Computed values

formula  symmetry  functional  remark  result
tetragonal ScPt₂In₇  I4/mmm, tetragonal  r2SCAN meta-GGA  -  N(EF) with SOC 0.29 per eV per atom
orthorhombic Ca₈Pd₃Pt₂  Cmmm, orthorhombic  r2SCAN meta-GGA  -  CIE L* 83; CIE a* -3; CIELAB b* 9; CIE 1976 a,b chroma 9
tetragonal Lu₂Ti₂O₅Se₂  I4/mmm, tetragonal  r2SCAN meta-GGA  -  ΔEf -3.05 eV per atom
orthorhombic Mg₆RhIr  Pmm2, orthorhombic  r2SCAN meta-GGA  metallic, and in good metals electrons carry most of the heat  Pugh's ratio B/G 3.06; vl 4.71 km s⁻¹; S-wave velocity VS 2.25 km s⁻¹; mean sound speed 2.53 km s⁻¹; Debye temperature 292 K; minimal lattice thermal conductivity (k_min) 0.77 W/(m·K)
orthorhombic VSb₂  Fddd, orthorhombic  r2SCAN meta-GGA  -  electric field gradient Vzz at V 1.34 ×10²¹ V/m²; quadrupole asymmetry parameter for vanadium 0.93; absolute value of eQV_zz/h at the vanadium nucleus 1.68 MHz; highest zero-field quadrupole resonance frequency of the V nuclei 0.328 MHz
triclinic C₁₂H₈Cl₂N₂O₄S  P1̄, triclinic  r2SCAN+rVV10  -  mean atomic volume 11.6 Å3/atom
monoclinic Pr₅Ta₂O₁₂  C2/m, monoclinic  r2SCAN shifted to the HSE06 gap  -  RI at 589 nm (along b) 1.67; n (E ∥ c, λ = 589 nm) 1.86; refractive index at 589 nm normal to the bc plane 2.12
orthorhombic TlGeS₂  Pnma, orthorhombic  r2SCAN+rVV10  -  bulk modulus 24 GPa
monoclinic Li₂Ni₃(P₂O₇)₂  P2₁/c, monoclinic  r2SCAN+U  -  bulk modulus 91 GPa
KMgCoH6  P312  r2SCAN meta-GGA  -  Pugh's ratio B/G 1.94; vl 5.30 km s⁻¹; S-wave velocity VS 2.93 km s⁻¹; mean sound speed 3.27 km s⁻¹; Debye temperature 430 K; minimal lattice thermal conductivity (k_min) 1.2 W/(m·K)
monoclinic NiFe₂(PO₄)₂  P2₁, monoclinic  r2SCAN+U  -  Pugh's ratio B/G 2.06; vl 6.43 km s⁻¹; S-wave velocity VS 3.50 km s⁻¹; mean sound speed 3.90 km s⁻¹; Debye temperature 517 K; minimal lattice thermal conductivity (k_min) 1.5 W/(m·K)
La2RhIrB2N2  P-4m2  r2SCAN meta-GGA  -  intensity reflection coefficient at 450 nm 41 %; intensity reflection coefficient at 550 nm 41 %; intensity reflection coefficient at 633 nm 42 %; intensity reflection coefficient at 650 nm 42 %